First-principles data

HSE06 hybrid DFT predicts that Y<sub>2</sub>ScIn<sub>3</sub>Se<sub>6</sub> (C2/m) (remark: doubtful) has a mean electron effective mass of 1.02 electron masses.
DFT (PBEsol) gives TiRuAl<sub>2</sub> (P-6m2) a formation energy of -0.4 eV per atom.